## 4H-silicon carbide (P63mc), C_Si-Ga_Si complex, 4H polytype, charge 0, Cs symmetry, atom: the defect's C, with 4 C as neighbours
r2SCAN results
Einstein wavenumber ν̃_E in the stiffest direction with the remaining atoms held fixed: 727 cm⁻¹
middle principal Einstein frequency of the atom with the rest of the lattice held fixed: 671 cm⁻¹
single-atom vibrational frequency in the softest direction with all other atoms frozen: 623 cm⁻¹

## diamond cubic Si (Fd-3m), Bi on Si's site next to S on Si's site, charge +1, C3v symmetry, atom: the defect's S, with 3 Si as neighbours
r2SCAN results
Einstein wavenumber ν̃_E in the stiffest direction with the remaining atoms held fixed: 297 cm⁻¹
middle principal Einstein frequency of the atom with the rest of the lattice held fixed: 295 cm⁻¹
single-atom vibrational frequency in the softest direction with all other atoms frozen: 180 cm⁻¹
largest wavenumber from the one-atom partial Hessian (rest of the 64-site supercell frozen, one k-point): 300 cm⁻¹